Relaxed structures from a DFT study of these cases:
- a Ga vacancy with added 3 H near the interface of Al2SiO5 on GaN(0001)
- a Ga vacancy near the interface of Al2SiO5 on GaN(0001)

They can include metastable forms and reference structures, such as a clean host or a free molecule. Learned potentials proposed many of the starting structures, and made any amorphous part.

A periodic cell (Al30Ga74H7N75O76Si15, charge +1, net moment 1 μB), relaxed in r2SCAN:
277
Lattice="11.4785 0 0 -0.4415 11.47 0 0.5053 -0.5656 23.5528" pbc="T T T"
N 3.59 0.928 0.021
N 7.241 8.612 0.035
N 0.997 10.141 0.031
N 0.472 1.668 0.054
N 2.699 3.967 0.079
N 8.078 5.558 0.072
N 10.285 7.85 0.053
N 9.386 10.878 0.07
Ga 8.461 0.728 0.49
Ga 5.387 1.497 0.487
Ga 7.575 3.737 0.536
Ga 3.64 7.539 0.524
Ga 5.851 9.84 0.547
Ga 10.689 3.008 0.637
Ga 4.51 4.519 0.569
Ga 1.417 5.298 0.613
Ga 9.883 6.008 0.593
Ga 6.701 6.833 0.612
Ga 0.587 8.338 0.642
Ga 2.82 10.559 0.575
Ga 2.247 2.195 0.677
Ga 8.942 9.087 0.707
Ga -0.327 11.384 0.707
N 8.475 0.692 2.477
N 5.399 1.449 2.473
N 7.605 3.742 2.506
N 3.619 7.567 2.532
N 5.851 9.889 2.518
N 2.759 10.626 2.544
N 2.296 2.196 2.606
N 10.695 2.983 2.587
N 4.514 4.503 2.55
N 1.429 5.298 2.569
N 9.835 6.044 2.557
N 6.73 6.815 2.579
N 0.564 8.34 2.579
N 8.954 9.106 2.627
N -0.341 11.384 2.629
Ga 5.842 3.23 3.14
Ga 4.95 6.294 3.144
Ga 6.72 0.193 3.158
Ga 3.648 0.93 3.184
Ga 0.533 1.705 3.239
Ga 8.917 2.47 3.162
Ga 2.749 4 3.171
Ga 11.147 4.769 3.201
Ga 8.059 5.524 3.155
Ga 1.879 7.065 3.209
Ga 10.278 7.821 3.215
Ga 7.163 8.607 3.179
Ga 4.083 9.352 3.152
Ga 1.008 10.121 3.223
Ga 9.356 10.903 3.212
N 6.724 0.189 5.128
N 8.93 2.467 5.126
N 5.845 3.234 5.108
N 2.743 3.996 5.139
N 8.065 5.521 5.119
N 4.955 6.303 5.135
N 7.164 8.61 5.138
N 4.075 9.366 5.125
N 3.636 0.941 5.152
N 0.545 1.701 5.191
N 11.153 4.761 5.154
N 1.862 7.066 5.162
N 10.271 7.834 5.17
N 0.994 10.127 5.178
N 9.371 10.897 5.164
Ga 4.516 4.515 5.709
Ga 6.739 6.809 5.689
Ga 3.631 7.586 5.726
Ga 11.579 -0.084 5.819
Ga 8.489 0.694 5.783
Ga 5.397 1.462 5.766
Ga 2.315 2.217 5.8
Ga 10.693 2.981 5.778
Ga 7.607 3.739 5.75
Ga 1.436 5.276 5.783
Ga 9.831 6.04 5.76
Ga 0.555 8.35 5.814
Ga 8.932 9.109 5.779
Ga 5.832 9.873 5.77
Ga 2.758 10.63 5.807
N 6.835 6.821 7.649
N 8.5 0.688 7.739
N 5.384 1.466 7.724
N 10.7 2.98 7.734
N 7.612 3.734 7.716
N 4.459 4.324 7.651
N 1.44 5.281 7.742
N 9.854 6.041 7.71
N 3.559 7.634 7.686
N 8.93 9.1 7.74
N 5.822 9.869 7.735
N 11.569 -0.092 7.789
N 2.305 2.208 7.781
N 0.561 8.368 7.775
N 2.749 10.621 7.781
H 5.934 6.474 7.964
H 4.221 6.924 7.978
Ga 6.726 0.198 8.343
Ga 8.109 5.507 8.312
Ga 3.64 0.928 8.412
Ga 0.517 1.696 8.395
Ga 8.947 2.467 8.375
Ga 5.864 3.234 8.39
Ga 2.715 4.007 8.425
Ga 11.157 4.756 8.361
Ga 1.84 7.059 8.406
Ga 10.269 7.831 8.358
Ga 7.165 8.615 8.365
Ga 4.074 9.361 8.44
Ga 9.355 10.871 8.422
Ga 0.988 10.146 8.471
H 4.785 6.157 9.537
N 8.072 5.545 10.233
N 6.71 0.221 10.265
N 8.947 2.488 10.336
N 5.815 3.263 10.326
N 11.169 4.755 10.313
N 1.892 7.055 10.334
N 10.296 7.812 10.294
N 7.132 8.562 10.295
N 3.637 0.912 10.383
N 0.497 1.69 10.358
N 2.738 4.004 10.383
N 4.064 9.291 10.385
N 9.305 10.853 10.404
N 4.916 6.241 10.542
N 0.975 10.172 10.485
Ga 5.402 1.451 10.949
Ga 2.278 2.193 10.898
Ga 7.604 3.79 10.868
Ga 9.835 6.041 10.865
Ga 6.744 6.782 10.91
Ga 0.563 8.329 10.949
Ga 5.839 9.881 10.906
Ga 8.438 0.71 10.97
Ga 10.698 3.004 10.988
Ga 1.425 5.302 10.99
Ga 8.906 9.018 11.008
Ga 11.481 -0.066 11.057
Ga 4.487 4.446 11.124
Ga 2.805 10.593 11.126
Ga 3.589 7.561 11.187
H 8.989 8.636 12.483
O 6.011 10.355 12.608
O 7.563 3.83 12.71
O 9.788 5.672 12.705
O 6.835 6.403 12.689
O 0.92 8.179 12.747
O 8.344 1.083 12.835
O 5.447 1.816 12.8
O 2.229 2.083 12.755
O 11.082 0.369 12.907
O 11.097 3.153 12.887
O 1.183 5.444 12.886
O 3.544 7.097 12.947
O 3.303 10.391 12.882
O 4.142 4.143 12.96
Al 7.107 2.256 13.419
Al 0.61 1.773 13.527
Al 11.127 4.824 13.51
Al 8.19 5.427 13.524
Al 3.857 2.217 13.628
Al 2.151 6.621 13.849
Al 9.5 0.176 13.894
O 8.133 10.087 14.015
Si 6.446 10.079 14.1
Si 0.535 8.81 14.183
Al 6.346 7.037 14.302
O 1.325 10.189 14.439
Si 2.868 10.761 14.38
Si 4.279 4.737 14.498
O 10.478 8.883 14.48
O 3.455 0.858 14.634
O 8.121 7.026 14.63
O 5.933 8.648 14.618
O 8.775 4.463 14.876
O 5.564 5.583 14.859
Al 8.825 8.628 14.864
O 7.097 2.408 15.085
O 2.951 5.493 15.138
O 1.139 7.531 15.086
O 6.466 -0.278 15.158
O 0.79 1.739 15.198
O 4.083 3.223 15.167
O 11.199 5.239 15.282
O 9.726 0.761 15.467
O 3.549 10.255 15.845
Si 9.766 4.749 16.046
O 8.612 9.234 16.43
Al 0.085 6.755 16.453
Al 1.064 0.834 16.583
Si 6.671 2.442 16.584
Al 5.61 -0.376 16.654
Al 3.632 2.405 16.797
O 5.307 1.522 16.856
O 10.106 3.369 16.879
O 0.752 10.585 16.874
Al 9.494 1.366 17.019
O 1.772 3.512 17.011
Al 2.772 5.047 17.012
O 9.69 6.113 16.962
O 6.608 3.9 17.221
O 2.69 0.978 17.308
O 1.453 6.19 17.436
O 11.142 8.159 17.401
Al 2.651 10.634 17.392
O 7.777 1.612 17.526
Al 11.71 3.243 17.737
O 3.883 6.615 17.703
O 6.701 6.795 17.725
O 4.013 3.895 17.775
Si 8.135 9.708 17.842
O 6.523 10.138 17.757
O 11.308 1.392 17.894
Si 0.379 9.432 17.971
O 9.361 -0.274 18.236
Al 8.421 6.743 18.232
O 2.014 9.063 18.194
O 4.203 10.809 18.215
Si 5.316 6.91 18.526
Al 2.406 7.339 18.457
Al 5.576 4.095 18.604
O 8.428 8.452 18.836
O 11.311 4.111 19.192
Al 5.436 10.075 19.221
O 11.235 10.195 19.214
Al 10.744 0.15 19.261
O 8.809 5.312 19.272
O 4.96 8.313 19.284
Al 7.539 1.724 19.383
O 9.16 2.544 19.45
O 6.205 2.821 19.639
O 5.391 5.597 19.555
Si 9.743 4.095 19.673
O 7.088 0.078 19.955
O 2.067 6.969 20.058
O 10.679 0.902 20.909
O 5.352 10.03 21.085
O 1.747 -0.368 21.291
O 7.661 1.961 21.346
O 1.416 2.567 21.294
O 10.101 3.818 21.301
O 2.33 4.726 21.3
O 9.39 7.303 21.29
O 6.359 7.499 21.341
O 8.047 9.866 21.34
O 4.611 2.606 21.412
O 0.236 8.649 21.444
O 2.934 9.049 21.356
Al 9.432 2.14 21.538
Si 6.241 2.93 21.509
Al 0.456 4.231 21.543
O 6.7 4.474 21.501
Al 5.677 5.875 21.499
O 0.277 6.021 21.462
Si 2.426 6.353 21.494
O 4.058 6.679 21.504
Al 4.612 8.438 21.515
Si 6.758 10.81 21.474
Al 7.935 8.146 21.68
Al 0.832 0.992 21.751
Al 3.05 3.203 21.782
Si 10.876 7.317 21.846
Si 1.522 9.595 21.804
H 4.047 0.366 22.553
H 8.546 5.004 22.604
H 9.895 10.238 22.603
N 7.181 -0.339 23.251
N 9.468 1.935 23.431
N 6.316 2.693 23.417
N 2.316 6.524 23.366
N 11.695 4.17 23.499
N 5.48 5.72 23.53
N 4.632 8.741 23.49

A periodic cell (Al30Ga74H7N75O76Si15, charge +1, net moment 1 μB), relaxed in r2SCAN:
277
Lattice="11.4785 0 0 -0.4415 11.47 0 0.5053 -0.5656 23.5528" pbc="T T T"
N 3.593 0.931 0.04
N 8.101 5.539 0.019
N 10.295 7.843 0.042
N 1.009 10.138 0.037
N 0.474 1.668 0.053
N 2.685 3.951 0.056
N 9.399 10.885 0.061
N 4.963 6.292 0.421
Ga 8.473 0.736 0.489
Ga 5.393 1.482 0.509
Ga 7.57 3.731 0.541
Ga 6.797 6.867 0.521
Ga 3.572 7.594 0.486
Ga 10.692 3.007 0.645
Ga 4.48 4.429 0.552
Ga 1.427 5.29 0.631
Ga 9.896 6.003 0.608
Ga 5.877 9.844 0.551
Ga 2.82 10.578 0.613
Ga 2.242 2.189 0.702
Ga 0.584 8.339 0.661
Ga 8.956 9.096 0.697
Ga -0.319 11.387 0.719
Ga 4.966 6.31 2.407
N 8.478 0.694 2.471
N 5.406 1.448 2.486
N 7.598 3.746 2.504
N 6.81 6.84 2.541
N 3.567 7.624 2.535
N 5.858 9.884 2.513
N 2.295 2.204 2.623
N 10.695 2.985 2.589
N 4.5 4.448 2.56
N 1.441 5.298 2.579
N 9.842 6.039 2.558
N 0.56 8.339 2.589
N 8.958 9.112 2.614
N 2.762 10.635 2.564
N -0.335 11.384 2.634
Ga 6.725 0.192 3.173
Ga 3.65 0.941 3.212
Ga 8.914 2.474 3.174
Ga 5.841 3.232 3.192
Ga 2.756 4.003 3.234
Ga 11.155 4.768 3.219
Ga 8.063 5.522 3.175
Ga 1.876 7.064 3.245
Ga 10.272 7.821 3.228
Ga 7.172 8.61 3.198
Ga 4.089 9.363 3.187
Ga 1.009 10.12 3.245
Ga 9.36 10.905 3.221
Ga 0.534 1.706 3.259
H 4.904 6.217 4.378
N 6.724 0.182 5.134
N 8.926 2.465 5.13
N 5.837 3.236 5.141
N 8.061 5.514 5.127
N 7.162 8.608 5.145
N 4.077 9.369 5.147
N 3.635 0.942 5.169
N 0.542 1.697 5.202
N 2.749 3.998 5.179
N 11.152 4.759 5.164
N 1.857 7.063 5.186
N 10.263 7.828 5.178
N 0.992 10.121 5.192
N 9.37 10.893 5.168
N 4.947 6.293 5.386
Ga 11.577 -0.087 5.838
Ga 8.486 0.691 5.798
Ga 5.4 1.458 5.801
Ga 2.31 2.216 5.838
Ga 10.689 2.976 5.796
Ga 7.599 3.732 5.782
Ga 1.436 5.269 5.821
Ga 9.827 6.031 5.784
Ga 6.769 6.814 5.757
Ga 3.594 7.621 5.804
Ga 0.544 8.346 5.839
Ga 8.929 9.107 5.8
Ga 5.835 9.873 5.801
Ga 2.755 10.636 5.834
Ga 4.503 4.455 5.914
N 8.498 0.677 7.749
N 5.391 1.451 7.745
N 10.694 2.967 7.746
N 7.603 3.715 7.734
N 9.845 6.026 7.729
N 6.958 6.868 7.659
N 3.572 7.631 7.736
N 11.568 -0.103 7.802
N 2.295 2.2 7.801
N 4.5 4.483 7.789
N 1.436 5.269 7.765
N 0.559 8.354 7.793
N 8.936 9.097 7.756
N 5.825 9.866 7.758
N 2.748 10.612 7.8
H 4.243 6.894 7.96
Ga 8.08 5.479 8.343
Ga 6.717 0.2 8.363
Ga 3.641 0.93 8.419
Ga 0.524 1.69 8.406
Ga 8.935 2.46 8.385
Ga 5.8 3.272 8.389
Ga 2.789 4.015 8.422
Ga 11.162 4.74 8.375
Ga 1.852 7.041 8.424
Ga 10.267 7.816 8.379
Ga 7.16 8.625 8.409
Ga 9.355 10.871 8.436
Ga 4.077 9.354 8.467
Ga 0.988 10.135 8.488
H 4.855 6.097 9.503
N 6.71 0.205 10.288
N 8.944 2.475 10.347
N 5.815 3.24 10.341
N 11.162 4.741 10.324
N 8.069 5.528 10.258
N 10.296 7.801 10.318
N 7.138 8.559 10.334
N 3.633 0.904 10.392
N 0.493 1.676 10.372
N 2.729 3.989 10.395
N 1.885 7.046 10.351
N 4.064 9.29 10.41
N 9.305 10.845 10.412
N 4.924 6.23 10.516
N 0.972 10.158 10.506
Ga 2.276 2.187 10.898
Ga 7.592 3.771 10.872
Ga 9.83 6.025 10.872
Ga 6.733 6.766 10.912
Ga 5.838 9.873 10.932
Ga 8.438 0.699 10.976
Ga 5.399 1.444 10.951
Ga 10.693 2.99 10.989
Ga 1.428 5.283 10.98
Ga 0.566 8.315 10.97
Ga 8.911 9.014 11.03
Ga 11.478 -0.077 11.065
Ga 4.487 4.44 11.091
Ga 2.804 10.592 11.135
Ga 3.606 7.535 11.162
H 9.036 8.685 12.515
O 5.997 10.318 12.643
O 7.559 3.817 12.718
O 9.782 5.66 12.717
O 6.831 6.403 12.7
O 8.341 1.061 12.844
O 5.441 1.795 12.815
O 2.225 2.059 12.763
O 0.929 8.175 12.787
O 11.071 0.351 12.918
O 11.094 3.141 12.895
O 4.142 4.137 12.937
O 1.171 5.452 12.875
O 3.544 7.099 12.936
O 3.292 10.457 12.904
Al 7.102 2.24 13.411
Al 0.602 1.757 13.521
Al 11.133 4.816 13.495
Al 8.179 5.421 13.515
Al 3.854 2.225 13.617
Al 2.119 6.664 13.809
Al 9.493 0.162 13.907
Si 6.431 10.061 14.134
O 8.117 10.078 14.065
Si 0.528 8.828 14.215
Al 6.346 7.034 14.312
Si 2.854 10.8 14.4
Si 4.255 4.756 14.457
O 10.474 8.904 14.525
O 1.315 10.214 14.456
O 8.124 7.026 14.633
O 3.448 0.899 14.691
O 5.926 8.635 14.677
O 8.717 4.468 14.893
O 5.53 5.597 14.862
Al 8.817 8.623 14.891
O 7.125 2.351 15.082
O 4.075 3.245 15.147
O 2.91 5.492 15.088
O 1.127 7.544 15.115
O 6.445 -0.287 15.181
O 0.759 1.702 15.196
O 11.18 5.223 15.271
O 9.715 0.718 15.496
O 3.527 10.268 15.861
Si 9.746 4.738 16.025
Al 11.548 6.744 16.457
O 8.612 9.162 16.489
Al 1.014 0.788 16.575
Si 6.652 2.42 16.561
Al 5.572 -0.362 16.659
Al 3.571 2.376 16.724
O 5.276 1.523 16.848
O 10.075 3.347 16.848
O 1.74 3.488 16.93
Al 2.728 5.022 16.92
O 0.715 10.546 16.889
Al 9.463 1.375 17.021
O 9.696 6.101 16.953
O 6.577 3.893 17.163
O 2.64 0.96 17.311
O 1.446 6.165 17.426
Al 2.62 10.63 17.404
O 7.747 1.622 17.548
O 3.881 6.643 17.544
O 11.132 8.115 17.471
O 6.736 6.833 17.566
Al 11.691 3.226 17.682
O 3.951 3.88 17.732
O 6.52 10.164 17.784
O 11.282 1.383 17.89
Si 8.122 9.702 17.875
Si 0.362 9.407 18.006
Al 8.43 6.762 18.177
O 2.004 9.051 18.211
O 4.177 10.817 18.226
O 9.344 -0.287 18.256
Si 5.323 6.962 18.298
Al 2.428 7.323 18.401
Al 5.517 4.066 18.506
O 8.376 8.438 18.89
O 11.301 4.144 19.109
O 4.969 8.294 19.156
Al 5.405 10.048 19.197
O 11.222 10.194 19.239
Al 10.729 0.152 19.263
O 8.778 5.326 19.26
O 5.397 5.639 19.349
Al 7.524 1.798 19.399
O 9.17 2.568 19.426
O 6.181 2.907 19.642
Si 9.755 4.12 19.629
O 7.082 0.169 20.017
O 2.202 6.93 20.018
O 10.673 0.916 20.907
O 5.386 9.99 21.041
Al 5.662 5.96 21.082
O 1.763 -0.367 21.3
O 7.67 2.13 21.33
O 1.403 2.563 21.284
O 10.138 3.853 21.261
O 2.372 4.702 21.291
O 9.436 7.283 21.265
O 6.389 7.516 21.281
O 8.075 9.894 21.303
O 4.586 2.477 21.408
O 0.371 6.041 21.446
O 0.271 8.642 21.433
O 2.947 9.033 21.357
Al 9.444 2.18 21.528
Si 6.178 2.942 21.52
Si 2.429 6.329 21.484
Si 6.769 10.811 21.46
Al 0.482 4.229 21.558
O 6.413 4.542 21.607
O 4.109 6.651 21.577
Al 7.985 8.168 21.594
Al 4.614 8.457 21.581
Al 0.827 0.986 21.751
Al 3.051 3.158 21.765
Si 10.915 7.313 21.841
Si 1.542 9.598 21.815
H 4.052 0.381 22.572
H 8.631 4.973 22.552
H 9.909 10.253 22.594
N 7.189 -0.337 23.233
N 9.471 1.945 23.42
N 6.312 2.674 23.408
N 2.307 6.525 23.351
N 11.706 4.172 23.496
N 7.773 8.075 23.514
N 4.646 8.769 23.491

A periodic cell (Al30Ga74H7N75O76Si15, charge +1, net moment 1 μB), relaxed in r2SCAN:
277
Lattice="11.4785 0 0 -0.4415 11.47 0 0.5053 -0.5656 23.5528" pbc="T T T"
N 3.601 0.935 0.031
N 7.255 8.627 0.019
N 1.008 10.144 0.032
N 0.484 1.673 0.057
N 2.709 3.97 0.082
N 8.098 5.555 0.059
N 10.295 7.854 0.054
N 9.397 10.886 0.067
Ga 8.471 0.734 0.491
Ga 5.397 1.502 0.499
Ga 7.584 3.739 0.542
Ga 3.643 7.552 0.506
Ga 5.861 9.847 0.543
Ga 10.699 3.01 0.644
Ga 4.52 4.515 0.562
Ga 1.433 5.301 0.628
Ga 9.896 6.012 0.601
Ga 6.733 6.843 0.572
Ga 0.595 8.342 0.647
Ga 2.83 10.566 0.582
Ga 2.257 2.201 0.688
Ga 8.953 9.095 0.703
Ga -0.316 11.389 0.71
N 8.483 0.697 2.477
N 5.409 1.46 2.486
N 7.608 3.745 2.512
N 4.531 4.512 2.547
N 6.779 6.829 2.544
N 3.63 7.58 2.519
N 5.859 9.894 2.513
N 2.31 2.204 2.618
N 10.703 2.987 2.592
N 1.45 5.301 2.585
N 9.848 6.044 2.561
N 0.575 8.342 2.583
N 8.966 9.112 2.622
N 2.768 10.632 2.551
N -0.33 11.388 2.629
Ga 5.011 6.323 2.998
Ga 6.728 0.198 3.164
Ga 3.659 0.935 3.199
Ga 0.542 1.708 3.245
Ga 8.924 2.474 3.17
Ga 5.847 3.24 3.173
Ga 2.771 4.001 3.199
Ga 11.162 4.772 3.209
Ga 8.073 5.523 3.161
Ga 1.892 7.075 3.22
Ga 10.285 7.824 3.22
Ga 7.176 8.617 3.176
Ga 4.093 9.36 3.16
Ga 1.016 10.125 3.23
Ga 9.365 10.907 3.213
H 3.95 5.86 4.692
N 6.732 0.184 5.133
N 8.937 2.466 5.133
N 5.853 3.223 5.142
N 8.046 5.511 5.116
N 4.811 6.262 5.09
N 7.143 8.592 5.12
N 4.078 9.384 5.131
N 3.644 0.947 5.167
N 0.549 1.698 5.191
N 2.776 4.008 5.17
N 11.158 4.763 5.157
N 1.877 7.074 5.175
N 10.266 7.829 5.169
N 0.995 10.125 5.181
N 9.37 10.89 5.16
Ga 11.578 -0.088 5.824
Ga 8.497 0.69 5.788
Ga 5.409 1.444 5.796
Ga 2.313 2.218 5.82
Ga 10.702 2.98 5.782
Ga 7.614 3.73 5.775
Ga 1.439 5.277 5.807
Ga 9.827 6.035 5.774
Ga 6.803 6.819 5.811
Ga 3.609 7.661 5.82
Ga 0.549 8.347 5.822
Ga 8.924 9.102 5.79
Ga 5.839 9.872 5.785
Ga 2.753 10.641 5.819
Ga 4.541 4.397 5.954
N 8.509 0.683 7.74
N 10.704 2.971 7.734
N 9.842 6.024 7.712
N 6.763 6.828 7.662
N 3.609 7.611 7.742
N 8.94 9.107 7.738
N 5.832 9.868 7.737
N 11.571 -0.104 7.789
N 5.402 1.448 7.769
N 2.289 2.188 7.789
N 7.607 3.723 7.752
N 4.487 4.433 7.823
N 1.438 5.269 7.752
N 0.577 8.348 7.778
N 2.754 10.61 7.787
H 4.331 6.926 8.004
Ga 6.739 0.178 8.338
Ga 5.825 3.263 8.329
Ga 8.012 5.571 8.269
Ga 10.266 7.819 8.339
Ga 7.147 8.543 8.33
Ga 3.633 0.924 8.402
Ga 0.52 1.683 8.39
Ga 8.952 2.462 8.36
Ga 2.759 4.001 8.402
Ga 11.149 4.755 8.351
Ga 1.877 7.037 8.408
Ga 4.092 9.351 8.444
Ga 9.358 10.859 8.417
Ga 0.99 10.13 8.463
N 8.084 5.567 10.208
N 6.729 0.2 10.264
N 8.968 2.468 10.328
N 11.148 4.75 10.308
N 1.877 7.057 10.34
N 10.295 7.817 10.282
N 7.146 8.565 10.287
N 3.61 0.897 10.384
N 0.496 1.676 10.359
N 2.673 3.995 10.377
N 4.063 9.315 10.391
N 9.308 10.852 10.402
N 5.793 3.27 10.499
N 0.965 10.164 10.483
N 4.906 6.297 10.676
Ga 7.736 3.829 10.829
Ga 9.836 6.055 10.845
Ga 2.264 2.188 10.899
Ga 6.744 6.784 10.854
Ga 0.548 8.327 10.945
Ga 5.854 9.85 10.906
Ga 8.449 0.697 10.969
Ga 5.367 1.301 10.964
Ga 10.718 2.996 10.981
Ga 1.388 5.31 10.977
Ga 8.906 9.016 10.997
Ga 11.479 -0.075 11.054
Ga 4.346 4.548 11.068
Ga 2.779 10.579 11.125
Ga 3.559 7.602 11.174
H 5.905 3.228 11.53
H 9.023 8.656 12.478
O 5.994 10.391 12.601
O 7.563 3.812 12.678
O 9.779 5.665 12.69
O 6.845 6.408 12.658
O 8.364 1.071 12.836
O 5.462 1.817 12.794
O 2.225 2.072 12.757
O 0.907 8.183 12.753
O 11.088 0.356 12.91
O 11.094 3.146 12.887
O 4.124 4.14 12.937
O 1.167 5.448 12.881
O 3.525 7.12 12.945
O 3.294 10.405 12.881
Al 7.142 2.236 13.429
Al 0.606 1.765 13.527
Al 11.117 4.821 13.502
Al 8.184 5.435 13.507
Al 3.85 2.224 13.623
Al 2.126 6.634 13.839
Al 9.513 0.152 13.893
O 8.118 10.08 14.009
Si 6.432 10.085 14.089
Si 0.523 8.821 14.187
Al 6.329 7.04 14.263
O 1.32 10.198 14.44
Si 2.864 10.768 14.382
Si 4.262 4.744 14.473
O 10.467 8.906 14.489
O 3.466 0.865 14.636
O 8.104 7.026 14.611
O 5.912 8.649 14.585
O 5.553 5.585 14.825
O 8.766 4.465 14.856
Al 8.812 8.626 14.857
O 7.098 2.412 15.088
O 2.94 5.502 15.124
O 1.121 7.538 15.09
O 6.459 -0.278 15.156
O 0.783 1.73 15.199
O 4.079 3.233 15.154
O 11.189 5.237 15.275
O 9.721 0.742 15.466
O 3.543 10.257 15.846
Si 9.754 4.746 16.032
O 8.594 9.214 16.429
Al 11.555 6.751 16.454
Al 1.053 0.818 16.579
Si 6.664 2.444 16.586
Al 5.602 -0.37 16.653
Al 3.613 2.409 16.786
O 5.298 1.527 16.85
O 10.097 3.359 16.852
O 0.744 10.572 16.875
Al 9.487 1.361 17.013
O 1.778 3.508 16.986
Al 2.772 5.05 16.998
O 9.677 6.109 16.95
O 6.603 3.903 17.218
O 2.68 0.972 17.301
O 1.452 6.187 17.43
O 11.135 8.147 17.419
Al 2.645 10.631 17.394
O 7.771 1.612 17.525
Al 11.708 3.238 17.703
O 3.884 6.62 17.697
O 6.699 6.794 17.727
O 4.009 3.897 17.768
Si 8.13 9.704 17.84
O 6.519 10.141 17.758
O 11.302 1.389 17.884
Si 0.374 9.424 17.98
O 9.36 -0.279 18.23
Al 8.419 6.742 18.231
O 2.01 9.059 18.198
O 4.198 10.811 18.215
Si 5.314 6.913 18.525
Al 2.404 7.335 18.453
Al 5.569 4.097 18.601
O 8.422 8.451 18.84
O 11.311 4.118 19.147
Al 5.434 10.081 19.22
O 11.232 10.197 19.219
Al 10.741 0.152 19.259
O 8.815 5.314 19.272
O 4.959 8.316 19.287
Al 7.543 1.734 19.383
O 9.167 2.547 19.442
O 6.207 2.828 19.639
O 5.384 5.599 19.554
Si 9.758 4.097 19.658
O 7.087 0.09 19.954
O 2.079 6.965 20.057
O 10.686 0.906 20.907
O 5.36 10.035 21.083
O 1.753 -0.365 21.293
O 7.672 1.973 21.341
O 1.422 2.572 21.299
O 10.128 3.818 21.286
O 2.341 4.727 21.306
O 9.403 7.309 21.285
O 6.369 7.501 21.335
O 8.055 9.879 21.33
O 4.619 2.605 21.416
O 0.248 8.65 21.444
O 2.94 9.053 21.351
Al 9.444 2.146 21.536
Si 6.248 2.934 21.51
O 6.701 4.48 21.502
Al 5.682 5.881 21.492
O 0.291 6.024 21.466
Si 2.431 6.354 21.496
O 4.064 6.684 21.512
Al 4.618 8.444 21.509
Si 6.763 10.819 21.471
Al 0.471 4.234 21.566
Al 7.947 8.157 21.663
Al 0.839 0.995 21.753
Al 3.059 3.203 21.786
Si 10.886 7.32 21.848
Si 1.532 9.599 21.806
H 4.059 0.375 22.562
H 8.579 4.99 22.591
H 9.906 10.247 22.601
N 7.19 -0.331 23.25
N 9.479 1.942 23.431
N 6.328 2.695 23.415
N 2.323 6.527 23.368
N 11.709 4.174 23.511
N 5.492 5.726 23.54
N 4.641 8.751 23.482
